Computed values

* AgYCaTeSe2 [Cmcm, #63]: r²SCAN+rVV10 (remark: has imaginary modes) wavenumber of the most imaginary phonon mode -12 cm^-1, high-frequency edge of the phonon DOS 223 cm^-1, maximum ωLO(Γ) 223 cm^-1
* CdCsP3O9 [Pnma, #62]: r²SCAN one-dimensional r.m.s. amplitude of vibration of cesium atoms at 0 K 0.048 angstrom, one-dimensional r.m.s. amplitude of vibration of cadmium atoms at 0 K 0.039 angstrom, one-dimensional r.m.s. amplitude of vibration of phosphorus atoms at 0 K 0.045 angstrom, one-dimensional r.m.s. amplitude of vibration of oxygen atoms at 0 K 0.066 angstrom
* InVO4 [Cmcm], holes: HSE06 with spin–orbit coupling peak thermoelectric power factor per relaxation time at 300 K 17 ×10¹⁰ W/(m K² s), peak thermoelectric power factor per relaxation time at 600 K 40 ×10¹⁰ W/(m K² s), peak thermoelectric power factor per relaxation time at 900 K 50 ×10¹⁰ W/(m K² s)
* Ti5Ge3 [P6_3/mcm, #193], temperature: 600 K: r²SCAN (remark: metallic, and in good metals electrons carry most of the heat; by r2SCAN, their part is 13 W/(m K) at 300 K; the lattice part leaves out scattering by electrons, so may be too high) κL along a 6.2 W/m-K, κL,b 6.2 W/m-K, LTC along the c-axis 9.8 W/m-K
* AuS2O6F2 [P-1]: r²SCAN+rVV10 (remark: has imaginary modes; without LO-TO splitting) highest optical phonon frequency at Γ 1320 cm^-1
* scandium(III) sulfide [C2/c, #15], temperature: 300 K: r²SCAN 100 × F_cubic/F_harmonic at classical thermal displacements 17, four-phonon percentage of the total scattering rate of heat-carrying phonons 5, off-diagonal contribution to lattice thermal conductivity in percent 5
* NbCuO3F [P-1, #2]: r²SCAN cV(298 K) 0.517 J/(g K)
* Sr3AsN [Pnma]: r²SCAN+rVV10 and r²SCAN wavenumber of the most intense infrared band 265 cm^-1, absolute infrared intensity of the most intense band 1071 km/mol, summed IR intensity ΣI_IR 4077 km/mol, highest polar LO phonon frequency 432 cm^-1
* AgAs2F12 [P-1, #2]: r²SCAN+rVV10 average on-site force constant of Ag 192 N/m, average on-site force constant of As 802 N/m, average on-site force constant of F 191 N/m
* cubic zirconium(IV) nitride: r²SCAN with spin–orbit coupling (remark: The undoped crystal's own electrons and holes change the coefficient by 10 μV/K or more up to 10¹⁸ per cm³ at 900 K, and the second set's often at heavier doping and lower temperature too. Those values hang on the gap, and on giving electrons and holes the same relaxation time. r2SCAN usually makes a gap too narrow. HSE06 gives these bands a gap of 1.53 eV) intrinsic carrier concentration at 600 K 5.3e+15 per cm³, intrinsic carrier concentration at 900 K 2.5e+17 per cm³
* Cu3Au-type Ir3Ta: r²SCAN Raman scattering efficiency of the most intense mode 0 ×10⁻⁹ per cm per sr, total Raman efficiency S_tot 0 ×10⁻⁹ per cm per sr
* HfIn2MgO6 [R3, #146], temperature: 300 K: r²SCAN frequency at 50% cumulative lattice thermal conductivity 54 cm^-1, frequency at 90% cumulative lattice thermal conductivity 107 cm^-1